Calculated properties

formula  system  functional  remark  ΔG° at 25 °C [kJ/mol]
aqueous conversion of [BOF(OH)2]²⁻ (tetrahedral, singlet) to [BO2F]²⁻ (trigonal planar, singlet)  water gained or lost referenced to the liquid  r²SCAN-D4/SMD//B3LYP-D4 with no outer waters  not checked against measurements  2.6
aqueous conversion of [Ti(C2H7O7P2)(OH)(H2O)3]²⁺ (octahedral, singlet, ligand bound by 2 phosphoryl O, protonated at alcohol O and phosphoryl O ×3) to [Ti(C2H8O7P2)(OH)2(H2O)3]²⁺ (octahedral, singlet, ligand bound by 1 phosphoryl O, protonated at alcohol O and phosphoryl O ×4)  balanced by liquid water; ligand, in any protonation state: 1-hydroxyethane-1,1-diphosphonate  r²SCAN-D4/SMD//B3LYP-D4 with no outer waters  not checked against measurements  20.4
aqueous conversion of [In(CHN4)(H2O)5]²⁺ (octahedral, singlet, ligand bound by 1 ring N) to [In(CH2N4)(OH)(H2O)4]²⁺ (octahedral, singlet, ligand bound by 1 ring N, protonated at ring N)  balanced by liquid water; ligand, in any protonation state: tetrazolate  LC-ωPBE-D3(BJ)/SMD//B3LYP-D4 with no outer waters  not checked against measurements  4.2
aqueous conversion of [Al(C2H4NO2)2(H2O)2]⁺ (octahedral, singlet, ligand bound by 2 amine N and 2 carboxyl O) to [Al(C2H4NO2)(C2H5NO2)(OH)(H2O)2]⁺ (octahedral, singlet, ligand bound by 1 amine N and 2 carboxyl O, protonated at amine N)  balanced by liquid water; ligand, in any protonation state: glycinate  ωB97M-V/SMD//B3LYP-D4 with no outer waters  not checked against measurements  17.6